According to EAM (force field), D022 TiAl3 (-0.8% uniaxial deformation along [110]) (remark: doubtful: it relaxed to a cell whose proportions differ from the given one's by over 8%) has a volume of 17 Å³/atom.